{"formula": "aluminium nitride", "case": "complex formed by a N self-interstitial and a N self-interstitial, spin-1/2 center with charge +1 and roughly C1 symmetry", "xc": "PBEsol on HSE06 geometries", "sum of Al atomic spin populations [electrons]": 0.09, "sum of N atomic spin populations [electrons]": 0.91}